Computed values

According to r2SCAN meta-GGA, Ag at the coincidence-site-lattice interface Ru(0001)/bcc Ta(110) (0.76 nm² of interface per solute atom, supercell with 6:5 surface cells, rotation angle 19.5°, in-plane strains in Ta of 0.2% and -1.8%) (remark: this method missed its lab check; an idealized interface, with no sites tried inside the Ta; the conductor would break within itself first) has a Rice-Wang embrittlement energy per solute atom, signed negative for embrittlers and positive for cohesion enhancers, solute ending up on the Ru fracture surface of -1.26 eV and a change in work of separation per unit area (solute on the Ru fracture surface) of -0.27 J/m2. At the r2SCAN meta-GGA level, Zn-doped Σ13 (431)[-111] symmetric tilt grain boundary in fcc Cu (one solute per 0.98 nm² of boundary area) (remark: only its sign was checked against measurements) shows a ΔW_sep per solute atom (Rice-Wang), as-cleaved solute site, negative for embrittlement of -0.06 eV and a change in work of separation per unit area (solute left in its as-cleaved position) of -0.01 J/m2. According to r2SCAN meta-GGA, Ti substituting for Si at the coincidence interface of tetragonal WSi2(110) with Ti-terminated TiN(111) (one solute atom per 0.71 nm², matched at 4:9 surface cells, rotated by 0.2°, TiN strained by 1.2% and 0.4%) (remark: this method missed its lab check; an idealized interface, with no sites tried inside the TiN; the conductor would break within itself first) has a Rice-Wang change in work of separation per solute atom, solute on the WSi2 fracture surface (negative if embrittling) of -1.06 eV and a ΔW_sep (solute on the WSi2 fracture surface) of -0.24 J/m2. At the r2SCAN+rVV10 level, Si at the coherent Cu(111)/bilayer h-BN interface (area per solute 0.66 nm², supercell with 1:1 surface cells, rotation angle 0°, in-plane strains in BN of 0.7% and 0.7%) (remark: the same calculation in r2SCAN missed its lab check; an idealized interface, with no sites tried inside the BN) shows a Rice-Wang embrittlement energy per solute atom, signed negative for embrittlers and positive for cohesion enhancers, solute ending up on the Cu fracture surface of -0.06 eV and a change in work of separation per unit area (solute on the Cu fracture surface) of -0.01 J/m2. At the r2SCAN meta-GGA level, Ni at the coincidence interface of Mo(110) with Si-terminated 3C-SiC(111) (one solute atom per 0.84 nm², matched at 6:5 surface cells, rotated by 19.5°, SiC strained by 2.3% and 0.2%) (remark: this method missed its lab check; an idealized interface, with no sites tried inside the SiC) shows a Rice-Wang embrittlement energy per solute atom, signed negative for embrittlers and positive for cohesion enhancers, solute ending up on the Mo fracture surface of -0.46 eV and a change in work of separation per unit area (solute on the Mo fracture surface) of -0.09 J/m2. At the DFT (PBEsol) level, In impurity at the (10-13) symmetric tilt boundary with [1-210] tilt axis in hexagonal close-packed Ru (one solute per 0.67 nm² of boundary area) (remark: only its sign in r2SCAN was checked against measurements) shows a ΔW_sep per solute atom (Rice-Wang), as-cleaved solute site, negative for embrittlement of -1.99 eV. According to RPBE, interfacial Hf at coincident Mo(001)/TiN(001) (area per solute 0.79 nm², supercell with 8:9 surface cells, rotation angle 45°, in-plane strains in TiN of -0.7% and -0.7%) (remark: the same calculation in r2SCAN missed its lab check; an idealized interface, with no sites tried inside the TiN) has a Rice-Wang embrittlement energy per solute atom, signed negative for embrittlers and positive for cohesion enhancers, solute ending up on the Mo fracture surface of 0.34 eV. At the r2SCAN meta-GGA level, Ti at the coincidence-site interface formed by joining Cu(111) to Mo(110) (1.11 nm² of interface per solute atom, supercell with 10:8 surface cells, rotation angle 5.3°, in-plane strains in Mo of 0.3% and -1.7%) (remark: this method missed its lab check; an idealized interface, with no sites tried inside the Mo; the conductor would break within itself first) shows a Rice-Wang embrittlement energy per solute atom, signed negative for embrittlers and positive for cohesion enhancers, solute ending up on the Mo fracture surface of 0.56 eV and a change in work of separation per unit area (solute on the Mo fracture surface) of 0.08 J/m2. According to RPBE+D4, Ru at the coincidence interface of Cu(111) with two sheets of 2H-MoS2 (area per solute 1.04 nm², supercell with 19:12 surface cells, rotation angle 6.6°, in-plane strains in MoS2 of -0.2% and -0.2%) (remark: the same calculation in r2SCAN missed its lab check; an idealized interface, with no sites tried inside the MoS2; includes a transfer of charge that parted faces wouldn't have) has a Rice-Wang change in work of separation per solute atom, solute on the MoS2 fracture surface (negative if embrittling) of 3.08 eV. At the RPBE level, Ta on the Co site at the CSL interface between Si-terminated CoSi2(111) and N-terminated TaN(0001) in the WC structure (area per solute 0.86 nm², supercell with 7:12 surface cells, rotation angle 10.9°, in-plane strains in TaN of -2.2% and -2.2%) (remark: the same calculation in r2SCAN missed its lab check; an idealized interface, with no sites tried inside the TaN; may depend strongly on the coverage; a lower structure may exist; the clean interface may be only metastable; the conductor would break within itself first; the fracture surfaces are metastable) shows a Rice-Wang change in work of separation per solute atom, solute on the TaN fracture surface (negative if embrittling) of 0.04 eV. According to DFT (PBEsol), Al (fcc) sigma-3 (111)[1-10] symmetric tilt grain boundary containing F (one solute per 0.83 nm² of boundary area) (remark: only its sign in r2SCAN was checked against measurements) has a ΔW_sep per solute atom (Rice-Wang), solute at the most stable site of either fracture surface, negative for embrittlement of -1.53 eV. At the RPBE level, bismuth at the Σ13 (510)[001] symmetric tilt boundary of body-centered cubic Mo (one solute per 0.76 nm² of boundary area) (remark: only its sign in r2SCAN was checked against measurements) shows a ΔW_sep per solute atom (Rice-Wang), solute at the most stable site of either fracture surface, negative for embrittlement of -2.63 eV. According to r2SCAN meta-GGA, Ru on the Ni sublattice at the Σ5 (310)[001] symmetric tilt GB of NiSi2 with the fluorite structure (one solute per 0.92 nm² of boundary area) (remark: not checked against measurements; the fracture surfaces are metastable; the cut leaves faces that lie above the crystal's plain ones) has a ΔW_sep per solute atom (Rice-Wang), solute at the most stable site of either fracture surface, negative for embrittlement of 0.29 eV, a ΔW_sep (solute at its lowest-energy fracture-surface site) of 0.05 J/m2 and an energy to transfer the solute from a substitutional site in bulk NiSi2 to its most stable site on either fracture surface of 0.33 eV. According to r2SCAN meta-GGA, an interstitial B at the Σ9 symmetric tilt grain boundary (221)[1-10] in RuAl (CsCl prototype) (one solute per 0.80 nm² of boundary area) (remark: not checked against measurements; the fracture surfaces are metastable) has a ΔW_sep per solute atom (Rice-Wang), as-cleaved solute site, negative for embrittlement of 0.21 eV, a change in work of separation per unit area (solute left in its as-cleaved position) of 0.04 J/m2 and a bulk-to-free-surface segregation energy of an interstitial solute in RuAl, solute left as cleaved (negative ⇒ segregation favoured) of -1.57 eV. According to DFT (PBEsol), Ru substituting for Sc at the coincidence interface of Al3Sc(111) with N-terminated TiN(111) (one solute atom per 0.87 nm², matched at 1:4 surface cells, rotated by 0°, TiN strained by -3.4% and -3.4%) (remark: the same calculation in r2SCAN missed its lab check; an idealized interface, with no sites tried inside the TiN; the conductor would break within itself first) has a Rice-Wang change in work of separation per solute atom, solute on the Al3Sc fracture surface (negative if embrittling) of -0.80 eV. According to RPBE, oxygen at the Σ13 (510)[001] symmetric tilt boundary of body-centered cubic W (one solute per 0.77 nm² of boundary area) (remark: only its sign in r2SCAN was checked against measurements; the fracture surfaces are metastable) has a ΔW_sep per solute atom (Rice-Wang), as-cleaved solute site, negative for embrittlement of -1.86 eV. According to DFT (PBEsol), Si substituting for Cu at the coincidence interface of Al-terminated θ-CuAl2(001) with Ti(0001) (one solute atom per 1.08 nm², matched at 3:15 surface cells, rotated by 15°, Ti strained by 0.1% and -3.6%) (remark: the same calculation in r2SCAN missed its lab check; an idealized interface, with no sites tried inside the Ti; the partner has distorted; the interface was relaxed in a higher electronic state; the conductor would break within itself first; the fracture surfaces are metastable) has a Rice-Wang change in work of separation per solute atom, solute on the CuAl2 fracture surface (negative if embrittling) of 1.06 eV. According to RPBE, Mn substituting for Al at the Σ7 (321)[-111] symmetric tilt grain boundary in CsCl-type NiAl (one solute per 0.92 nm² of boundary area) (remark: not checked against measurements) has a ΔW_sep per solute atom (Rice-Wang), as-cleaved solute site, negative for embrittlement of 0.21 eV. According to DFT (PBEsol), As segregant at the N-terminated Cu(111)/TiN(111) coincidence interface (area per solute 0.66 nm², supercell with 4:3 surface cells, rotation angle 30°, in-plane strains in TiN of -2.4% and -2.4%) (remark: the same calculation in r2SCAN missed its lab check; an idealized interface, with no sites tried inside the TiN) has a Rice-Wang embrittlement energy per solute atom, signed negative for embrittlers and positive for cohesion enhancers, solute ending up on the Cu fracture surface of -1.25 eV. At the DFT (PBEsol) level, Co substituting for Al at the coincidence interface of Al-terminated θ-CuAl2(001) with Ta-terminated WC-type TaN(0001) (one solute atom per 1.08 nm², matched at 3:15 surface cells, rotated by 15°, TaN strained by 0.1% and -3.7%) (remark: the same calculation in r2SCAN missed its lab check; an idealized interface, with no sites tried inside the TaN; a lower, rearranged form isn't counted; the conductor would break within itself first; the fracture surfaces are metastable) shows a Rice-Wang change in work of separation per solute atom, solute on the CuAl2 fracture surface (negative if embrittling) of -1.13 eV. At the DFT (PBEsol) level, Mg_Si at the (112)[1-10] symmetric tilt grain boundary in C11b MoSi2 (one solute per 0.82 nm² of boundary area) (remark: not checked against measurements) shows a ΔW_sep per solute atom (Rice-Wang), solute at the most stable site of either fracture surface, negative for embrittlement of -0.81 eV. At the DFT (PBEsol) level, Mg in the Σ5 (001) twist grain boundary of FCC Ir (one solute per 0.74 nm² of boundary area) (remark: only its sign in r2SCAN was checked against measurements) shows a ΔW_sep per solute atom (Rice-Wang), solute at the most stable site of either fracture surface, negative for embrittlement of -0.79 eV. At the RPBE level, Ag at the Ir/SiO2 coincidence phase boundary, (111) plane of Ir against the O-terminated (0001) plane of α-quartz SiO2 (area per solute 0.83 nm², supercell with 13:4 surface cells, rotation angle 13.9°, in-plane strains in SiO2 of -0.4% and -0.4%) (remark: the same calculation in r2SCAN missed its lab check; an idealized interface, with no sites tried inside the SiO2; the partner has distorted; the fracture surfaces are metastable; the bare oxygen-rich face may have a lower form) shows a Rice-Wang embrittlement energy per solute atom, signed negative for embrittlers and positive for cohesion enhancers, solute ending up on the Ir fracture surface of -0.03 eV. According to DFT (PBEsol), the Co_Ti substitutional defect at the (131) twin boundary in C54-type TiSi2 (Γ = 1/0.73 atoms/nm², orthorhombic axes labelled so that a < b < c) (remark: not checked against measurements) has a ΔW_sep per solute atom (Rice-Wang), solute at the most stable site of either fracture surface, negative for embrittlement of -0.93 eV.